First-principles data

When KGaGeSe3S in P1 is calculated with optB88-vdW, the excess enthalpy over a mechanical mixture of I-4 KGaGeS<sub>4</sub> and I-4 KGaGeSe<sub>4</sub> is 2.376 meV/atom.

When Sc<sub>2</sub>Y in #191 is calculated with DFT (LDA), the density of electronic states g(E) within roughly 0.2 eV on either side of the Fermi level is 1.929 states/eV per atom and the average Fermi velocity is 2.269 10⁵ m/s.

We ran r²SCAN+D3(BJ) on NbSnSSe<sub>3</sub> in #156 and found that its cell volume per atom is 23.0 Å^3/atom.

When L12 MnPt<sub>3</sub> in #221 ((111) in-plane biaxial strain of +2%) is calculated with DFT (PBEsol) (remark: without LO-TO splitting), the top zone-centre optical mode is 209 cm⁻¹.

When ZnPbAs<sub>2</sub> in #160 is calculated with DFT (PBEsol) (remark: doubtful; metallic, and in good metals electrons carry most of the heat; the lattice part leaves out scattering by electrons, so may be too high), the c-axis component of the lattice thermal conductivity tensor at room temperature is 5.710 W/(m K).

We ran PET-OMat-S (machine-learned potential) on LiTaOsSi in F-43m and found that its cell volume per atom is 14.0 Å^3/atom.

We ran MS-PBEl on CaLaZr<sub>2</sub>O<sub>6</sub> in #155 and found that its formation enthalpy is -3.20 eV per atom.

When wurtzite CdS in #186 (+1% uniaxial strain parallel to [11-20]) is calculated with DFT (PBEsol), the energy relative to the unstrained structure is 0.311 meV/atom and the uniaxial stress (tension positive) is 0.490 GPa.